Computed values

Calculations on monoclinic FeCoSb4 in P2/m with r2SCAN meta-GGA (remark: metallic, and in good metals electrons carry most of the heat) yield a Pugh's ductility index (B/G) of 1.28, a compressional wave velocity of 4.74 km s⁻¹, a vt of 2.93 km s⁻¹, a vm of 3.23 km s⁻¹, a characteristic Debye temperature Θ of 352 K and a κph,min of 0.79 W/(m·K).

With r2SCAN meta-GGA, we obtain for monoclinic BaAgIn in C2/m (remark: metallic, and in good metals electrons carry most of the heat) a Pugh's ductility index (B/G) of 2.34, a compressional wave velocity of 2.64 km s⁻¹, a vt of 1.38 km s⁻¹, a vm of 1.54 km s⁻¹, a characteristic Debye temperature Θ of 147 K and a κph,min of 0.31 W/(m·K).